Computed values

When tetragonal Nb$_{2}$Ir$_{2}$InSb [#122] is calculated with r²SCAN, the band gap pressure coefficient is -1.2 meV/GPa, the calculated band gap volume deformation potential is 0.21 eV, the calculated change in the smallest direct energy gap per unit volumetric strain is 0.21 eV and the bulk modulus B is 184 GPa.
When rhombohedral FrPaBr$_{6}$ [#166] is calculated with r2SCAN+rVV10, the band gap pressure coefficient is -34.3 meV/GPa, the calculated band gap volume deformation potential is 0.41 eV, the calculated change in the smallest direct energy gap per unit volumetric strain is 0.41 eV and the bulk modulus B is 11.9 GPa.
We ran r2SCAN+rVV10 on monoclinic CaAu$_{2}$GeSe$_{2}$S$_{2}$ [#5] and found that its band gap pressure coefficient is -186 meV/GPa, its calculated band gap volume deformation potential is 5.02 eV, its calculated change in the smallest direct energy gap per unit volumetric strain is 4.55 eV and its bulk modulus B is 27.0 GPa.
We ran r2SCAN+rVV10 on monoclinic CsRbTiS$_{3}$ [#12] and found that its band gap pressure coefficient is -27.0 meV/GPa, its calculated band gap volume deformation potential is 0.52 eV, its calculated change in the smallest direct energy gap per unit volumetric strain is 0.40 eV and its bulk modulus B is 19.4 GPa.
When tetragonal CoFe$_{2}$F$_{8}$ [#121] is calculated with r2SCAN+U, the band gap pressure coefficient is -33.9 meV/GPa, the calculated band gap volume deformation potential is 3.70 eV, the calculated change in the smallest direct energy gap per unit volumetric strain is 3.71 eV, the logarithmic volume derivative of the magnetic moment is 0.06 and the bulk modulus B is 109 GPa.
We ran r²SCAN on RbAu [Pm-3m] and found that its band gap pressure coefficient is -161 meV/GPa, its calculated band gap volume deformation potential is 2.57 eV, its calculated change in the smallest direct energy gap per unit volumetric strain is 3.23 eV and its bulk modulus B is 15.9 GPa.
We ran r2SCAN+rVV10 on Cu2MnSnTeSe3 [Cm] and found that its band gap pressure coefficient is 30.4 meV/GPa, its calculated band gap volume deformation potential is -1.82 eV, its calculated change in the smallest direct energy gap per unit volumetric strain is -1.82 eV, its logarithmic volume derivative of the magnetic moment is 0.12 and its bulk modulus B is 59.9 GPa.
When monoclinic SrLaMnSbO$_{6}$ [#7] is calculated with r2SCAN+U, the band gap pressure coefficient is -0.7 meV/GPa, the calculated band gap volume deformation potential is 0.10 eV, the calculated change in the smallest direct energy gap per unit volumetric strain is 0.15 eV, the logarithmic volume derivative of the magnetic moment is 0.07 and the bulk modulus B is 142 GPa.
When monoclinic strontium orthoborate [#12] is calculated with r²SCAN, the band gap pressure coefficient is 27.1 meV/GPa, the calculated band gap volume deformation potential is -2.35 eV, the calculated change in the smallest direct energy gap per unit volumetric strain is -2.35 eV and the bulk modulus B is 86.7 GPa.
When orthorhombic KNb$_{2}$PS$_{10}$ [#29] is calculated with r2SCAN+rVV10, the band gap pressure coefficient is -78.6 meV/GPa, the calculated band gap volume deformation potential is 1.55 eV, the calculated change in the smallest direct energy gap per unit volumetric strain is 1.46 eV and the bulk modulus B is 19.8 GPa.
We ran r2SCAN+rVV10 on (NH4)4HgBr6 [P4/mnc] and found that its band gap pressure coefficient is -31.1 meV/GPa, its calculated band gap volume deformation potential is 0.55 eV, its calculated change in the smallest direct energy gap per unit volumetric strain is 0.27 eV and its bulk modulus B is 17.6 GPa.
When orthorhombic Ca$_{2}$MgAsP [#36] is calculated with r²SCAN, the band gap pressure coefficient is -17.1 meV/GPa, the calculated band gap volume deformation potential is 0.85 eV, the calculated change in the smallest direct energy gap per unit volumetric strain is 0.18 eV and the bulk modulus B is 49.9 GPa.